formula & symmetry & case & method & remark & result \\
\hline
Sr$_2$HfTaO$_6$ & P2$_1$/c, No. 14 & - & r2SCAN & - & theoretical VBM–CBM gap 0.0 eV \\
Ti$_2$W$_8$Se$_{13}$S$_{16}$ & P$\bar{1}$, No. 2 & - & r2SCAN+rVV10 & - & theoretical VBM–CBM gap 0.6 eV \\
Ti$_2$Os$_4$SnGe & P4/mmm, No. 123 & (111) slab & r2SCAN & - & work function Φ 4.0 eV \\
GdMgBO$_4$ & Pnma, No. 62 & - & r2SCAN & the magnetic order is undecided & magnetic moment per atom 0.0 μ_B/atom \\